First-principles data

Q: What does PBE+U give for rhombohedral manganese cobalt mercury oxide Mn6CoHgO12 in R-3, No. 148?
A: The magnetic moment is 1.2 Bohr magnetons per atom.

Task: estimate the PBEsol+U result for rutile-type chromium(IV) oxide (+0.5% strain applied along the [001] axis).
Answer: magnetic moment 0.7 Bohr magnetons per atom
In the lab, unstrained CrO2 (P42/mnm) shows a saturation moment per atom of 0.677 μB.

Q: What does PBE+U give for MnZn3Cr8O16 in C222?
A: The magnetic moment is 0.2 Bohr magnetons per atom.

Q: What does PBE+U give for hexagonal rubidium magnesium manganese fluoride RbMg3MnF9 in P-6c2, No. 188?
A: The magnetic moment is 0.4 Bohr magnetons per atom.

Q: What does PBE+U give for La2NiO4 in Cmce?
A: The magnetic moment is 0.0 Bohr magnetons per atom.

Task: estimate the LDA (VWN) result for CoCuAl2 in Fm-3m (on the lattice of RhCuAl2).
Answer: magnetic moment 0.0 Bohr magnetons per atom

Task: estimate the HSE result for orthorhombic lithium copper fluoride LiCu2F5 in Cmcm, No. 63.
Answer: magnetic moment 0.2 Bohr magnetons per atom

Task: estimate the r²SCAN result for tetragonal intermetallic MnFeNi2 in I-4m2, No. 119 ((001)-plane biaxial strain: +3.6%, cell clamped out of plane) (remark: not the ground state).
Answer: magnetic moment 2.0 Bohr magnetons per atom

Q: What does PBEsol+U+D3(BJ) give for tetragonal bismuth ruthenium vanadium oxide Bi2RuVO6 in P4/mmm, No. 123 (remark: doubtful)?
A: The magnetic moment is 0.1 Bohr magnetons per atom.

Task: estimate the PBE+D3(BJ) result for monoclinic GaS2Se2V in P2/m, No. 10 (applied [010]–[100] shear of +1.8%).
Answer: magnetic moment 0.1 Bohr magnetons per atom

Q: What does PBE+U give for orthorhombic B2GdO6Rb3 in Pnnm, No. 58?
A: The magnetic moment is 0.6 Bohr magnetons per atom.

Task: estimate the GGA-PBE result for Mn2NiAuSb2 in R3m (+1% biaxial strain in the (0001) plane).
Answer: magnetic moment 1.5 Bohr magnetons per atom

Q: What does r²SCAN give for CrVO4-type iron(III) vanadate?
A: The magnetic moment is 0.8 Bohr magnetons per atom.

Task: estimate the r²SCAN result for C14 Fe2Ti (uniaxially strained by +3.6% along [0001], zero transverse strain) (remark: doubtful).
Answer: magnetic moment 1.1 Bohr magnetons per atom

Q: What does GGA-PBE give for cubic erbium monosulfide (ErS) in F-43m, No. 216?
A: The magnetic moment is 1.2 Bohr magnetons per atom.

Q: What does GGA-PBE give for hexagonal BCr2P2V2 in P-62m, No. 189?
A: The magnetic moment is 0.1 Bohr magnetons per atom.